Computed values

When AlTlZnSe3Te in P1, No. 1 ((001) plane strained biaxially by -1%) is calculated with B3LYP, the calculated band gap is 1.56 eV.

We ran HSE06 hybrid DFT on HgK2SiSSe3 in Cm, No. 8 and found that its calculated band gap is 1.51 eV.

We ran HSE06 hybrid DFT on Al3InN3Sb in Pm, No. 6 and found that its calculated band gap is 0.00 eV.

We ran DD-RSH-CAM on Zn3BeS2Se2 in Amm2, No. 38 and found that its calculated band gap is 3.75 eV.

We ran PBEsol+DMFT on NiBa in P63/mmc, No. 194 and found that its calculated band gap is 0.00 eV.

We ran r2SCAN meta-GGA on LiSe in Cmce, No. 64 (remark: doubtful: it relaxed to a cell whose proportions differ from the given one's by over 8%) and found that its calculated band gap is 1.46 eV.

We ran HSE06 hybrid DFT on Au2MgSiSe4 in I-42m, No. 121 and found that its calculated band gap is 0.81 eV.

We ran HSE06 hybrid DFT on Rb2SeCl4IBr in I4mm, No. 107 (under biaxial strain of +2.4% in the (110) plane, other dimensions fixed) and found that its calculated band gap is 2.51 eV.